DFT results

Compound, Space group, Case, Method, Remark, Surface energy σ [J/m2]
rhombohedral BaCuPt₂ (10-14), R-3m, -, r2SCAN, -, 0.93
monoclinic AlHgRbSe₃ (210), P2₁/c, -, r2SCAN, -, 0.13
triclinic Ba₄Ga₂LuO₁₀Y (100), P-1, -, r2SCAN, -, 0.94
Fe2Se3S, P21, "(010) surface, no spin", r2SCAN+rVV10, -, 1.23
SrLa4Pb2GeBi, C2/m, (010) surface, r2SCAN, -, 0.85
tetragonal Cl₄OW (130), I4, -, r2SCAN+rVV10, -, 0.14
orthorhombic Mo₃PbTe₃ (103), Imma, -, r2SCAN+rVV10, -, 0.28
cubic SrVO3, Pm-3m, (110) surface, r2SCAN, -, 1.31
monoclinic CoNiSi (010), C2/m, -, r2SCAN, perhaps lowered by a distortion, 2.07
SnWO4, Pnna, (010) surface, r2SCAN, may be polar, 1.81
orthorhombic PbS₃Zr (100), Pnma, -, r2SCAN+rVV10, -, 0.69
tetragonal O₆PtTeZn (101), P4₂nm, -, r2SCAN, may be polar, 1.55